DFT results

crystal & symmetry & system & functional & remark & result \\
\hline
Ga3 La1 Mg4 & P4/mmm & - & HSE06 & - & average DOS within approximately ±0.2 eV of the Fermi level 0.312 states/eV per atom \\
Cu1 Rh1 & P4mm & - & PBEsol & - & average DOS within approximately ±0.2 eV of the Fermi level 1.185 states/eV per atom; shear modulus (VRH average) 83.68 GPa; VRH Young's modulus 222.6 GPa; elastic modulus C$_{11}$ 333.7 GPa; elastic modulus C$_{12}$ 154.0 GPa; elastic modulus C$_{13}$ 191.9 GPa \\
TaAl4 & R-3m & - & r2SCAN & - & average DOS within approximately ±0.2 eV of the Fermi level 0.438 states/eV per atom; directionally averaged bare plasma frequency 6.715 eV; Drude plasma frequency for light polarized in the basal plane 7.733 eV; c-axis Drude plasma frequency 3.963 eV; (ρλ)_avg over directions 9.553 10⁻¹⁶ Ω m²; ρλ figure of merit for basal-plane transport 7.455 10⁻¹⁶ Ω m² \\
Ga1 Rh1 Zn2 & P4/mmm & on the lattice of RhCu2Ga & WC & - & average DOS within approximately ±0.2 eV of the Fermi level 0.359 states/eV per atom; mean Fermi speed 8.092 10⁵ m/s \\
La3 N4 Zr2 & P-3m1 & - & OFR2 & - & average DOS within approximately ±0.2 eV of the Fermi level 0.419 states/eV per atom \\
ZrAuCu2 & Pmm2 & on the lattice of ZrAuAg2 & WC & - & average DOS within approximately ±0.2 eV of the Fermi level 0.634 states/eV per atom; mean Fermi speed 4.418 10⁵ m/s \\
Cr1 Mo3 Ru2 & R-3m & - & r2SCAN & doubtful & average DOS within approximately ±0.2 eV of the Fermi level 0.625 states/eV per atom \\
C4 Ge1 Si3 Ta2 & R3m & at 6 GPa & PBEsol & - & average DOS within approximately ±0.2 eV of the Fermi level 0.300 states/eV per atom \\
Ru5 Si4 Ta1 & P4/mmm & +0.75% biaxial strain in the (110) plane & PBEsol & - & average DOS within approximately ±0.2 eV of the Fermi level 0.374 states/eV per atom; average in-plane normal stress (+ tensile, − compressive) 2.941 GPa \\
Au1 Mo1 & Pmmn & - & r2SCAN & - & average DOS within approximately ±0.2 eV of the Fermi level 0.604 states/eV per atom; mean Fermi speed 4.709 10⁵ m/s; directionally averaged bare plasma frequency 5.405 eV; (ρλ)_avg over directions 9.827 10⁻¹⁶ Ω m² \\
Bi1 Cu4 Sn1 & F-43m & - & PBEsol & - & average DOS within approximately ±0.2 eV of the Fermi level 0.325 states/eV per atom \\
BaRhCu2 & R-3m & - & BEEF-vdW & - & average DOS within approximately ±0.2 eV of the Fermi level 0.509 states/eV per atom; mean Fermi speed 4.781 10⁵ m/s \\
Ag1 Au3 Cu2 & P4/mmm & on the lattice of Pd3AgCu2 & HISS+SOC & - & average DOS within approximately ±0.2 eV of the Fermi level 0.221 states/eV per atom \\
Al1 Mo2 Ti3 & P4/mmm & - & PBEsol & - & average DOS within approximately ±0.2 eV of the Fermi level 0.989 states/eV per atom; shear modulus (VRH average) 41.08 GPa; VRH Young's modulus 113.2 GPa; elastic modulus C$_{11}$ 239.4 GPa; elastic modulus C$_{12}$ 122.3 GPa; elastic modulus C$_{13}$ 110.4 GPa \\
Nb2 W1 & I4/mmm & - & mBEEF & - & average DOS within approximately ±0.2 eV of the Fermi level 0.910 states/eV per atom; mean Fermi speed 5.523 10⁵ m/s \\
Ag1 Cu1 & Fd-3m & on the lattice of PdAg & HSE06 & doubtful & average DOS within approximately ±0.2 eV of the Fermi level 0.274 states/eV per atom \\